Calculated properties

| compound | symmetry | theory | hole effective mass mh* at 12° to the [10−1] axis [m_e] | hole effective mass mh* at 19° to the [1−11] axis [m_e] | hole effective mass mh* at 18° to the [111] axis [m_e] |
|---|---|---|---|---|---|
| LaBO3 (lanthanum borate) | #2 | r²SCAN | 1.8 | 2.3 | 38 |